First-principles data

formula	space group	system	theory	remark	B0 [GPa]	experiment
Co5Pt4Ni	Pmmm	-	LDA	-	272	-
PbSb2Sr2	Cmc21, No. 36	-	MACE-MPA-0 (machine-learned potential)	-	29	-
Ag2Nb	P6/mmm, No. 191	-	HSE	-	142	-
Co2P	I4/mmm	-	r²SCAN	-	243	-
CuTe2Y	P-3m1, No. 164	-	GGA-PBEsol	-	63	-
BaCd2	Cmmm, No. 65	lattice fixed to that of BaAg2	PET-OMAD-S (machine-learned potential)	-	35	-
MnPt9Sc2	I4/mmm, No. 139	I4/mmm atomic arrangement with 67% mixed pairs	PET-OMat-S (machine-learned potential)	not the ground state	163	-
InGa3Al2N6	C222	-	GGA-PBEsol	-	182	-
HfTaO4	P-421m	-	PET-OMat-S (machine-learned potential)	-	227	-
Ag2Ga3Y2	C2/m, No. 12	-	PET-OMat-S (machine-learned potential)	-	74	-
CaHHgP	R-3m, No. 166	-	r²SCAN	-	57	-
Mo4NiTa	Cmmm, No. 65	-	EAM (force field)	-	212	-
Cu5Ni3	P4mm, No. 99	-	PET-OMat-S (machine-learned potential)	-	165	-
MoGe2	P6222	-	PET-OMAD-S (machine-learned potential)	-	173	-
Br6CsKW	F-43m, No. 216	-	PET-OMat-S (machine-learned potential)	-	9	-
F6HgMgRb2	Fm-3m, No. 225	-	LDA	-	78	-
Cd3Zn5Se4Te4	R3m	-	Stillinger-Weber (force field)	-	58	-
La2Pd4Ga3Si	P-4m2	-	HSE	-	109	-
Cl2Sr	R-3m, No. 166	-	HSE06+D3	-	16	Cl2Sr (fluorite, Fm-3m): bulk modulus = 36.81 GPa (298 K, adiabatic, from single-crystal constants, Brillouin scattering elastic constants)
IrAg2CuAl4	P3m1	-	PET-OMat-S (machine-learned potential)	-	115	-
Ba2Zn2Sn	C2/c	-	PET-OMAD-S (machine-learned potential)	-	33	-
MnRu5Si4	P4/mmm, No. 123	-	SevenNet-0 (machine-learned potential)	not the ground state	259	-
As3In7NP3	R3m, No. 160	-	SevenNet-0 (machine-learned potential)	-	51	-
CFe2Ge2Y2	C2/m, No. 12	-	MACE-MPA-0 (machine-learned potential)	-	105	-